DFT results

Crystal & Theory & Magnetization M [μB/atom] \\
\hline
cubic rhenium(VI) oxide & DFT (r2SCAN) & 0.00 \\